Calculated properties

At the rev-vdW-DF2 level, the band of the Si-O stretch of OH bonded to Si (the higher in wavenumber of 2 such; one mode per cell) at the reacting site after the step O-H* + Hf(MeCp)2Me(OMe) → O-Hf(MeCp)Me(OMe)* + MeCpH on hydroxylated (101) face of α-cristobalite SiO2 with 4.9 OH nm⁻² present as single silanols (simulation cell of 1.6 nm²) (remark: not checked against measurements; the product may have lower forms) shows a surface-normal component of the infrared intensity per cell of 57 km/mol.